LuMn3B2 (space group P6/mmm), (20-21) surface by DFT-r2SCAN => vacuum work function 3.9 eV
Li2HgTl(210) surface (space group P4/mmm, #123) by r2SCAN+rVV10 => vacuum work function 3.6 eV
Cr3Si-type V3Pt(210) surface by DFT-r2SCAN => vacuum work function 4.3 eV
Y3CBi(100) surface (space group Cmmm, #65) by DFT-r2SCAN => vacuum work function 3.0 eV
Nb6RhPd(201) surface (space group Pm-3, #200) by DFT-r2SCAN => vacuum work function 4.0 eV
LiMg6(21-31) surface (space group R-3, #148) by DFT-r2SCAN => vacuum work function 3.9 eV
W (space group Im-3m), (211) surface by DFT-r2SCAN => vacuum work function 4.3 eV; vs lab value: work function = 4.5 eV ((211) face, photoelectric)
L10 NiPt (space group P4/mmm), (001) surface by r2SCAN+rVV10 => vacuum work function 4.3 eV
Co5Ir2(20-1) surface (space group C2/m, #12) by DFT-r2SCAN => vacuum work function 4.4 eV
BaRhCd(100) surface (space group C2/m, #12) by DFT-r2SCAN => vacuum work function 2.5 eV
Sr2RuTaO6(111) surface (space group C2/m, #12) by DFT-r2SCAN => vacuum work function 4.2 eV
TbDy2Pd(031) surface (space group Pnma, #62) by DFT-r2SCAN => vacuum work function 3.3 eV
LaPd3S4(211) surface (space group Pm-3n, #223) by DFT-r2SCAN => vacuum work function 4.8 eV
YZnSn(0001) surface (space group P63/mmc, #194) by DFT-r2SCAN => vacuum work function 2.2 eV
Sc5Te4 (space group I4/m), (210) surface by r2SCAN+rVV10 => vacuum work function 3.2 eV
Fe7Co4Ga (space group P-1), (1-20) surface by DFT-r2SCAN => vacuum work function 4.8 eV
La3Mg4Si4(114) surface (space group Immm, #71) by DFT-r2SCAN => vacuum work function 3.7 eV
triclinic Mn4Al11(110) surface by DFT-r2SCAN => vacuum work function 4.0 eV
β′-MgAg(211) surface by DFT-r2SCAN => vacuum work function 3.7 eV
YCo2B2C(112) surface (space group I4/mmm, #139), no spin by DFT-PBEsol => vacuum work function 4.3 eV
TiW2Ge6(021) surface (space group C222, #21) by DFT-r2SCAN => vacuum work function 4.7 eV
Ti2MnB2(201) surface (space group P4/mbm, #127), no spin by DFT-r2SCAN => vacuum work function 4.4 eV
Ta3GeC2(10-12) surface (space group P63/mmc, #194) by DFT-r2SCAN => vacuum work function 4.0 eV
Co3Sn4(510) surface (space group C2/m, #12) by DFT-r2SCAN => vacuum work function 4.4 eV